Formula, Space group, Case, Theory, Remark, Result
reaction Ni(iPr-amd)2* → Ni(CH3CH(CH2)NC(CH3)NCH(CH3)CH3)(iPr-amd)* + H* on Al/Ni-terminated NiAl(110) precovered with 8.5 H per nm², -, "1.64 nm² cell, iPr-amd: N,N'-diisopropylacetamidinate", harmonic transition-state theory on r2SCAN+rVV10//rev-vdW-DF2, "the same calculation in rev-vdW-DF2 missed its lab check on clean surfaces' barriers; the barrier may be too low, as DFT didn't follow the whole path; may be too fast, as any rise to the separated fragments isn't counted", base-10 logarithm of the forward reaction rate constant in s⁻¹ at 400 °C 5.4
reaction Ru(C6H6)(tmm)(g) + 10 HCHO(g) → Ru(s) + 5 C2H2(g) + 10 CO(g) + 11 H2(g), -, tmm: trimethylenemethane, CCSD(T) with measured sublimation enthalpies, -, reaction enthalpy at 298 K 8.79 eV
SiH3CH3 adsorbed on Si-terminated Mo3Si(110) precovered with 17.7 F per nm², -, 1.35 nm² cell, rev-vdW-DF2, the surface itself rearranges, intra-adsorbate C–H bond length 1.10 Å; intra-adsorbate C–Si bond length 1.88 Å; longest Si–H bond in the adsorbed species 1.50 Å
molybdenum, Im-3m, "ordered alloy formed by replacing 1 out of every 16 Mo atoms with Te, neutral Mo15Te cell of symmetry Pm-3m", RPBE, -, mean lattice parameter ⟨a⟩ (host-cell basis) 3.192 Å
molybdenum phosphide, P-6m2, "(11-20) cleavage, WC-type structure, cut between atomic planes 1.62 Å apart, with Mo and P outermost on both sides", RPBE on rescaled r2SCAN geometries, not checked against measurements; may be of another magnetic state; may depend on the slab's thickness, relaxed work of separation W_sep in the 1×1 surface cell (both surfaces combined) 4.43 J/m²
adsorbate-free β-Si3N4(0001), -, "N atom (in C6H17N2Si; bonded to 2 C and Si, and to Si of the surface; N-C 1.50 Å, N-Si 2.06 Å, N-surface Si 1.81 Å) of reacted SiMe2(NMe2)2 (split into C6H17N2Si (on N and Si) and H (on N)), coverage 0.67 per nm²", r2SCAN ΔSCF on r2SCAN+rVV10 geometries, "not checked against measurements; the surface is metastable, as it has a lower form; other products may be lower", "N 1s core-electron binding energy shift (ΔCEBE) from N with 2 C and one Si as bonded neighbors in an isolated Me2Si(NMe2)2 molecule 2.12 eV; N 1s core-level shift in the initial-state approximation, referenced to N bonded to 2 C and Si in gaseous Me2Si(NMe2)2 3.61 eV; core-hole screening component of the N 1s XPS chemical shift (relative to N with 2 C and one Si as bonded neighbors in SiMe2(NMe2)2 vapor) -1.49 eV"
alpha-gallium nitride, -, "iron–arsenic complex (Fe_Ga–As_N), in its lowest form at each charge", r2SCAN meta-GGA, not checked against measurements, "Ω_rel for q = -1 with EF at the valence-band maximum 18.1 Å3; relaxation volume for q = -1, EF at the CBM 12.4 Å3; ∂E^f/∂ε_biax, (001) plane, tensile ε > 0, q = -1, EF = VBM -329 meV/%; dE_f/dε for uniaxial stress ∥ [100] (ε > 0 in tension, q = -1, EF = E_VBM, min. over orientations) -119 meV/%; maximum strain derivative of the defect formation energy over orientations, uniaxial tension along [100], charge state -1, Fermi level at the VBM -107 meV/%"
Au on Si's site with added H near the interface of SiO2 on Si0.75Ge0.25(001) strained to Si, -, 3.6 Å into the Si0.75Ge0.25 from interface 1, r2SCAN meta-GGA, one site in one model; not checked against measurements, "E(0/-1) − EV, with EV of Si0.75Ge0.25 0.18 eV"
bond scission in adsorbed SiHCl yielding SiH* + Cl* on the Ni/Si termination of NiSi(010) (Miller indices for b < a < c), -, -, r2SCAN+rVV10//rev-vdW-DF2, not checked against measurements, energy of reaction with all species adsorbed separately -0.14 eV
silicon in fcc copper at the (111)/(-1-15)[1-10] asymmetric tilt boundary (Σ = 9), -, one solute atom per 1.00 nm², r2SCAN meta-GGA, not checked against measurements, "free surface segregation energy E_seg (bulk Cu substitutional reference, most stable site on either fracture surface, exothermic negative) -0.43 eV"
zinc-blende gallium phosphide, F-43m, "manganese atom occupying a gallium lattice site (Mn_Ga), charge 0, spin 2, about C3v symmetry, nucleus: Ga with 4 P at 2.36 to 2.37 Å, 3.86 Å from the atom with the most spin, mean of 3 alike", PBEsol on HSE06 geometries, the isotropic part lacks core polarization, ⁶⁹Ga isotropic hyperfine coupling 20.9 MHz; ⁶⁹Ga anisotropic hyperfine parameter b (A∥ = a + 2b) 0.97 MHz
amorphous Ga-Zn-O with Ga:Zn = 1:2, -, "24 Ga atoms, defect-free, quenched sample 3", r2SCAN meta-GGA, not checked against measurements; a learned potential made the glass, "atom-to-atom spread (1σ) of the initial-state Ga 1s shift 0.35 eV; minimum minus mean Ga 1s binding energy in the initial-state approximation -0.77 eV; maximum ΔEB(Ga 1s) (initial-state, relative to the atoms' mean) 0.51 eV"
gaseous InBr3(SMe2), -, name: tribromo(dimethyl sulfide)indium, binary-encounter-Bethe (BEB) theory on Hartree-Fock orbitals with an ωB97M-V threshold, this method missed its lab check, maximum total electron-impact ionization cross section 24.3 Å²
hexagonal molybdenum ditelluride, -, magnesium atom occupying a molybdenum lattice site (Mg_Mo), r2SCAN+rVV10, -, "closest magnesium–tellurium distance, charge state +1 2.79 Å; off-centre displacement of the Mg atom at charge +1 0.28 Å; closest magnesium–tellurium distance, charge state -2 2.81 Å; off-centre displacement of the Mg atom at charge -2 0.07 Å"
a-SiO2 surface at a coverage of 4.1 F nm⁻², -, "etch step (*O)2SiF2 + CF3(g) → (*O)SiF2• + *OCF3 (CF3• breaking the Si-O back bond, from the O side), at a site with one Si that starts bonded to F at 1.56, F at 1.58, O at 1.60 and O at 1.61 Å, whose 1.61 Å bond breaks, 1.45 nm² cell", rev-vdW-DF2//r2SCAN+rVV10, "not checked against measurements; one patch of a glass that a learned potential made; one site of one small amorphous model; the surface is metastable, as it has a lower form", energy of adsorption before reaction (negative = favourable) -0.24 eV; product energy relative to the separated reactants 1.56 eV; reaction energy ΔE at the best site identified (product minus isolated reactants) 1.25 eV
uncovered W(110) substrate, -, "one impact of a neutral 75 eV Ar atom, incident along the normal, on a line that passes 0.87 Å from W at the top and 0.84 Å from W 2.1 Å below the top, slab at 0 K, at the moment of the greatest force on the projectile", r2SCAN+rVV10 on r2SCAN geometries, "not checked against measurements; one trajectory, not a mean", potential energy with respect to the substrate at rest and the projectile at infinite separation 39.70 eV